Calculations on MgPd2Y3 (space group No. 123) with SevenNet-0 (machine-learned potential) yield a lowest zone-centre optic mode frequency (negative when imaginary) of 52.23 cm-1. Calculations on NbCu3 (space group Pm-3m) (on the lattice of NbRu3) with MACE-MPA-0 (machine-learned potential) yield a compression modulus of 106 GPa. With PBEsol+D3, we obtain for Al2GeO6Zn (space group No. 164) (remark: doubtful: it includes the strain energy of another functional's geometry) a formation energy from the elements of -2.22 eV/atom. Calculations on Ru7Sn3 (space group No. 12) with PBEsol yield a DOS within ~0.2 eV of E_F of 1.125 states/eV per atom.